Simulation summary

CdIn2O4 (cadmium indate) (space group Imma, No. 74) / r2SCAN meta-GGA / D_calc: 6.98 g/cc / ΔE vs. competing phases: 74 meV/atom / cohesive energy (E_coh): 4.09 eV atom⁻¹; vs measured: CdIn2O4 (spinel, Fd-3m): density = 6.92 g/cm³ (powder)
Ca4IrO6 (space group R-3c, No. 167) / r2SCAN meta-GGA / D_calc: 5.32 g/cc / ΔE vs. competing phases: 30 meV/atom / cohesive energy (E_coh): 5.55 eV atom⁻¹ / density of states at the Fermi energy: 0.07 per eV per atom
HfAl4C4 (space group P-3m1, No. 164) / r2SCAN meta-GGA / D_calc: 5.28 g/cc / ΔE vs. competing phases: 15 meV/atom / cohesive energy (E_coh): 6.09 eV atom⁻¹ / density of states at the Fermi energy: 0.035 per eV per atom
GdBi6Te2 (space group P-3m1, No. 164) / r2SCAN meta-GGA / D_calc: 8.53 g/cc / ΔE vs. competing phases: 33 meV/atom / cohesive energy (E_coh): 2.93 eV atom⁻¹ / density of states at the Fermi energy: 0.30 per eV per atom
LiAuO2 (space group I4_122, No. 98) / GGA-PBE / D_calc: 8.02 g/cc / cohesive energy (E_coh): 3.64 eV atom⁻¹
Cs2NaCrF5 (space group I4/mmm) / r2SCAN+U+rVV10 / D_calc: 4.47 g/cc / ΔE vs. competing phases: 69 meV/atom
PdPt2Cu (space group P4/mmm, No. 123) / r2SCAN meta-GGA / D_calc: 16.25 g/cc / ΔE vs. competing phases: 12 meV/atom / cohesive energy (E_coh): 4.94 eV atom⁻¹ / density of states at the Fermi energy: 0.87 per eV per atom
NaYS4 (space group P4/nbm, No. 125) / r2SCAN meta-GGA / D_calc: 3.20 g/cc / ΔE vs. competing phases: 56 meV/atom / cohesive energy (E_coh): 4.21 eV atom⁻¹
Tb6OsPt (space group P2_1/m, No. 11) / r2SCAN meta-GGA / D_calc: 10.24 g/cc / ΔE vs. competing phases: -2 meV/atom / density of states at the Fermi energy: 0.96 per eV per atom
Y2CuTe3Cl (space group P3m1) / r2SCAN+rVV10 / D_calc: 5.35 g/cc / ΔE vs. competing phases: 89 meV/atom / cohesive energy (E_coh): 4.53 eV atom⁻¹
LiMnFeO3 (space group C222, No. 21) / r2SCAN+U / D_calc: 3.91 g/cc / ΔE vs. competing phases: 22 meV/atom
MnZrF6 (manganese hexafluorozirconate) (space group R-3, No. 148) / r2SCAN+U / D_calc: 3.28 g/cc / ΔE vs. competing phases: 16 meV/atom; vs measured: density = 3.18 g/cm³ (hexagonal, LiSbF6 type, X-ray density)